r2SCAN gives orthorhombic BePtSi (No. 62) a mean atomic volume of 13.0 Å3/atom. r2SCAN+D4 gives cubic GaCl (No. 225) a mean atomic volume of 27.4 Å3/atom.